{"compound": "RhSi", "space_group": "Pnma", "system": "P migration by the interstitial mechanism, at rest P takes a site of Si and pushes that atom out, in the fastest direction, along [010]", "method": "r²SCAN+rVV10 + harmonic transition-state theory on rescaled r²SCAN geometries and vibrations", "remark": "not checked against measurements; the lowest interstitial has a host atom off its site, which may take a high barrier to reach; in the undisturbed crystal it would dissolve less, bind to vacancies more strongly and perhaps move faster; one saddle of the network is mostly a move of host atoms, with an assumed prefactor; one hop wasn't confirmed by a DFT saddle, so a barrier may be higher; most of the impurity would be trapped at vacancies, so a measured diffusivity would be lower; reaching this path from the most stable site may cost more", "log10 of the diffusion coefficient in m²/s at 100 °C": -21.3, "log10 of the diffusion coefficient in m²/s at 400 °C": -15.2, "log10 of the diffusion coefficient in m²/s at 800 °C": -12.4, "effective activation energy of diffusivity, −kB d(ln D)/d(1/T), at 400 °C [eV]": 1.01, "log10 of the diffusion pre-exponential factor D0 (m²/s) at 400 °C": -7.6}